1. Y2ZnAl (P4/mmm, tetragonal), (110) facet, slab thickness = 5.0 Å: N12 (remark: doubtful: it includes the strain energy of another functional's geometry) surface formation energy 1.33 J m⁻²